RPBE at r²SCAN's lattice run on fluorite calcium fluoride, O at the F position neighboring a vacant F site (O_F–Vac_F), charge state 0, C_2v symmetry finished: average distance between the defect O atom and 4 neighboring Ca atoms = 2.234 angstrom